Computed values

At the r2SCAN ΔSCF on r2SCAN+rVV10 geometries level, an O atom (bonded to H and C, and to Rh of the surface) of intact adsorbed EtOH on pristine rhodium (111) substrate (areal coverage of 1.01 per square nanometer) shows a core-level O 1s binding energy (from the Fermi level, calibrated to one measured line) of 532.75 eV.
According to LDA, tetragonal (P42/nmc) Hf0.5Zr0.5O2 doped with 9.38 at.% Ge (cation basis) (0 GPa, Zr15Hf14Ge3O64 quasirandom supercell, single configuration) (remark: not checked against measurements) has a shortest edge of the pseudocubic cell of 4.997 Å, a middle edge of the pseudocubic cell of 5.046 Å and a longest edge of the pseudocubic cell of 5.057 Å.
At the rev-vdW-DF2//r2SCAN+rVV10 level, the etch step (*N)2(*NH)Si(OH) + HF(g) → (*N)2(*NH)SiF + H2O(g) (HF replacing OH) on β-Si3N4(0001) (NH2: 6.0 nm⁻², NH: 6.0 nm⁻²) (in-plane cell area of 1.50 nm²) (remark: r2SCAN+rVV10 missed its lab check on barriers) shows an activation barrier (from the adsorbed state) of 1.62 eV, a transition-state energy (relative to the separated reactants) of 0.93 eV and a reverse barrier (from the adsorbed products) of 1.61 eV.
At the HSE06 (relaxed in HSE06) level, one N atom replacing one O atom in amorphous In-Ga-Zn oxide (In:Ga:Zn atomic ratio 5:1:6) (site-averaged value) (remark: a learned potential made the glass; not checked against measurements, and a related check on crystals missed) shows a reaction energy of filling the O vacancy (negative if favourable) (from ½N2, charge 0 when empty and -1 when filled, Fermi level at the conduction band minimum) of 1.23 eV and a reaction energy of filling the O vacancy (negative if favourable) (from ½N2, charge +2 when empty and -1 when filled, Fermi level at the conduction band minimum) of 1.31 eV.
According to r2SCAN-D4/SMD//B3LYP-D4, the aqueous reaction H2O + Zr(OH)3(NH2) → NH3 + Zr(OH)4 (undissociated molecules at 1 mol/L in pure water, no explicit solvent) (remark: checked against only a few measurements) has a Gibbs energy of reaction at 25 °C of -62.1 kJ/mol.
According to ωB97M-V//ωB97X-D3(BJ), gaseous InCl(OCH2CF3) (name: chloro(2,2,2-trifluoroethoxo)indium) (remark: not checked against measurements) has an adiabatic electron affinity of 3.38 eV.
At the rev-vdW-DF2 level, SiCl4/TiC(100), clean surface (molecular adsorption, coverage 0.82 nm⁻²) (remark: the same calculation in r2SCAN+rVV10 missed its lab check) shows an adsorption energy (negative if bound) of -1.51 eV.
According to DD-RSH-CAM, a B dopant on a Se site in gamma-InSe (space group #160) (Wyckoff 3a site, 3-fold coordinated by In, mean neighbour distance 2.65 Å) has a distance from the B atom to its nearest neighbour, In (charge 0) of 2.26 Å, a displacement of the B atom from the lattice site (charge 0) of 1.56 Å, a distance from the B atom to its nearest neighbour, In (charge -1) of 2.23 Å and a displacement of the B atom from the lattice site (charge -1) of 1.43 Å.
According to PBEsol, Pd at the Cu/TiN coincidence phase boundary with (111) planes facing each other and N-terminated TiN (areal solute density 1/0.66 nm⁻², commensurate 4:3 surface cells, θ = 30°, ε(TiN) = -2.4%, -2.4%) (remark: the same calculation in r2SCAN missed its lab check; an idealized interface, with no sites tried inside the TiN) has a Rice-Wang change in the work of separation per solute atom (negative if embrittling) (solute on the TiN fracture surface) of 1.30 eV.
According to scalar-relativistic LDA, an isolated neutral O–Mn atom pair (lowest electronic state found, head-on collision, vs. center-of-mass energy) (remark: not checked against measurements) has a distance of closest approach (at 1000 eV) of 0.3712 Å and a distance of closest approach (at 3000 eV) of 0.2306 Å.
At the CCSD(T)//ωB97X-D3(BJ) level, the reaction SiClBr(g) → SiBr(g) + Cl(g) (remark: not checked against measurements) shows a bond dissociation energy at 0 K of 4.34 eV.
At the HSE06 ΔSCF on r2SCAN+rVV10 geometries level, an O atom (in a molecule with no bond to the surface; bonded to H and C; accepting an H bond from O, donating an H bond to O) of intact adsorbed acetylacetone (enol) on α-cristobalite SiO2(101) slab with single (Q3) silanols at a coverage of 4.9 nm⁻² (areal coverage of 0.61 per square nanometer) (remark: not checked against measurements) shows a core-level O 1s binding-energy shift (relative to O bonded to H and C in gaseous Hacac) of 0.54 eV.